Calculated properties

formula & space group & functional & L* value & CIE a* & b* & CIELAB chroma \\
\hline
HgSbAs & P3m1 & r2SCAN+rVV10 & 86 & -3 & -1 & 3 \\
Y$_3$Ir$_7$Ga$_2$ & R$\bar{3}$m & DFT-r2SCAN & 83 & -1 & 2 & 2 \\
TaIrAu & Imm2 & DFT-r2SCAN & 77 & 0.00 & -4 & 5 \\
MnCo$_2$InC & P4/mmm & DFT-r2SCAN & 73 & -2 & 5 & 6 \\
ScCd$_3$ & P6$_3$/mmc & DFT-r2SCAN & 78 & 1 & 6 & 6 \\
La$_2$Ag$_7$Al$_3$ & P2/m & DFT-r2SCAN & 80 & -1 & 11 & 11 \\
Mg2PdAu & P4/mmm & DFT-r2SCAN & 90 & 2 & 7 & 7 \\
Ca$_2$CuZn$_3$Ga$_4$ & P$\bar{4}$m2 & DFT-r2SCAN & 80 & 8 & 5 & 10 \\
BaMg$_2$AgAu$_4$ & R$\bar{3}$m & DFT-r2SCAN & 87 & -1 & 1 & 1 \\
PrNiIn & P-62m & DFT-r2SCAN & 80 & 1 & 3 & 3 \\
ScAu$_2$Zn$_2$Ga$_2$ & R$\bar{3}$m & DFT-r2SCAN & 77 & 3 & 3 & 4 \\
NbPt$_9$Cu$_2$ & P4/mmm & DFT-r2SCAN & 86 & -1 & 4 & 4 \\
Au$_2$InAl & R$\bar{3}$m & DFT-r2SCAN & 92 & -1 & 3 & 3 \\
cubic Laves phase ThMg$_2$ & - & DFT-r2SCAN & 91 & -4 & 3 & 5 \\
BaCuAgGe2 & I-4m2 & DFT-r2SCAN & 71 & 5 & -2 & 5 \\
Ba$_3$In$_2$Ge$_3$ & Cmcm & DFT-r2SCAN & 76 & 0.00 & -3 & 3 \\
YMg$_5$Au$_2$ & Immm & DFT-r2SCAN & 87 & 0.00 & 2 & 2 \\
ScNi4Ag & F-43m & DFT-r2SCAN & 83 & 0.00 & 9 & 9 \\
La$_3$InTe$_2$ & Immm & r2SCAN+rVV10 & 65 & 0.00 & 15 & 15 \\
BaIrZn$_2$Sn & P4/mmm & DFT-r2SCAN & 70 & 3 & -3 & 4 \\
CaScIn$_2$ & Fm$\bar{3}$m & DFT-r2SCAN & 80 & -2 & -2 & 3 \\
Hf$_2$IrGe$_2$ & C2/m & DFT-r2SCAN & 76 & -1 & 1 & 1 \\
BaMg$_{11}$Ag & C2/m & DFT-r2SCAN & 92 & 0.00 & 0.00 & 0.00 \\
ScPtZn11 & C2/m & DFT-r2SCAN & 80 & 5 & 0.00 & 5 \\
PdCuAu$_5$ & Cmmm & DFT-r2SCAN & 82 & 1 & 6 & 6 \\
YAu$_4$Zn$_6$ & P$\bar{6}$m2 & DFT-r2SCAN & 88 & -1 & 3 & 3 \\
antiperovskite Y$_3$TlC & - & DFT-r2SCAN & 72 & 6 & -4 & 7 \\
Ca$_2$Ni$_2$In & Immm & DFT-r2SCAN & 79 & 5 & 1 & 5 \\
Th$_3$Si$_2$ & P4/mbm & DFT-r2SCAN & 83 & 0.00 & 4 & 4 \\
LaPd$_2$Au$_3$ & P6/mmm & DFT-r2SCAN & 81 & 0.00 & 0.00 & 1 \\
La$_5$BiTe$_4$ & I4/mmm & r2SCAN+rVV10 & 54 & 3 & 0.00 & 3 \\
SrPdPtSi2 & I-4m2 & DFT-r2SCAN & 79 & 0.00 & 26 & 26 \\